Computed values

We ran r²SCAN on ordered In₀.₄Al₀.₆N [R3m] (+2% biaxial strain parallel to (0001), zero out-of-plane strain) and found that its softest optical mode frequency at q = 0 (negative if unstable) is 65.65 cm⁻¹, its mean electronic dielectric constant ε∞ is 5.515 and its static refractive index n(0) averaged over directions is 2.348.
When Tl2CdZnF6 [P4/mmm] (at 2 GPa) is calculated with GGA-PBEsol, the softest optical mode frequency at q = 0 (negative if unstable) is -32.24 cm⁻¹, the mean electronic dielectric constant ε∞ is 3.438, the static refractive index n(0) averaged over directions is 1.854 and the Δn (ne − no) is 0.004.
When CsRbTe [P4/nmm] is calculated with r²SCAN, the softest optical mode frequency at q = 0 (negative if unstable) is 40.55 cm⁻¹, the mean electronic dielectric constant ε∞ is 3.258, the static refractive index n(0) averaged over directions is 1.805 and the Δn (ne − no) is 0.003.
When BaZn₂Al [R-3m] is calculated with HSE, the softest optical mode frequency at q = 0 (negative if unstable) is 74.66 cm⁻¹.
When RbGeSbBr₆ [P312] (+2% axial strain along [0001] at fixed cross-section) is calculated with r²SCAN, the softest optical mode frequency at q = 0 (negative if unstable) is -64.57 cm⁻¹, the mean electronic dielectric constant ε∞ is 3.734 and the static refractive index n(0) averaged over directions is 1.932.
When Pd₂Tl₃ [P-3m1] is calculated with HSE12s, the softest optical mode frequency at q = 0 (negative if unstable) is 60.31 cm⁻¹.
When Hf2VMo2 [R-3m] is calculated with GGA-PBEsol, the softest optical mode frequency at q = 0 (negative if unstable) is 123.2 cm⁻¹.
We ran PET-OMat-S (machine-learned potential) on In4N3P [Pm] and found that its softest optical mode frequency at q = 0 (negative if unstable) is 62.36 cm⁻¹.
We ran MACE-MPA-0 (machine-learned potential) on CuHfP2 [P4/nmm] and found that its softest optical mode frequency at q = 0 (negative if unstable) is 66.77 cm⁻¹.
We ran GGA-PBEsol on ordered Sc₀.₅Al₀.₅YN₂ [P2/m] and found that its softest optical mode frequency at q = 0 (negative if unstable) is 49.46 cm⁻¹.
When TiTa₂C₃ [Immm] (constrained to the HfTa₂C₃ lattice) is calculated with HSE, the softest optical mode frequency at q = 0 (negative if unstable) is 116.9 cm⁻¹.
When Sc2CuAgSe4 [Cm] (at 3 GPa) is calculated with r²SCAN, the softest optical mode frequency at q = 0 (negative if unstable) is 57.63 cm⁻¹.
When ordered Mg₀.₅Zn₀.₅S₀.₇₅Te₀.₂₅ [P3m1] (at a pressure of 6 GPa) is calculated with r²SCAN, the softest optical mode frequency at q = 0 (negative if unstable) is 29.69 cm⁻¹.
When Cu₂NiSiO₄ [P2/m] (+0.8% axial strain in the [001] direction) is calculated with PBE0, the softest optical mode frequency at q = 0 (negative if unstable) is 109.2 cm⁻¹.
When BaPtAu4 [Cmmm] is calculated with HISS, the softest optical mode frequency at q = 0 (negative if unstable) is 43.10 cm⁻¹.
When Al2S3 [C2/m] (-2% biaxial strain in the (001) plane) is calculated with HSE06+D3(BJ), the softest optical mode frequency at q = 0 (negative if unstable) is 45.90 cm⁻¹.